According to DFT-PBEsol, Ru on the In site (Ru_{In}) (site 1 of 2) in bixbyite In₂O₃ (1/16 substitution) has a substitution energy E_sub of 2.7 eV.